low-cristobalite SiO2(101) (single-silanol coverage: 4.9 nm⁻²), band of the wag of OH2 bonded to La (mixed with the rock of OH2 bonded to La; one mode per cell) at the reacting site before the step La-O-H* + HfCl4 → La-O-HfCl3* + HCl (earlier: LaCp3 binds at O-H and loses Cp as CpH, then H2O replaces the grafted group's Cp with OH, releasing CpH (twice)), cell covering 1.6 square nanometres
functional: rev-vdW-DF2
remark: such values missed their lab check in r2SCAN+rVV10; other bonds also changed, which the equation doesn't show; less sure, as it couples to atoms that were held
vibrational frequency in the harmonic approximation: 608 1/cm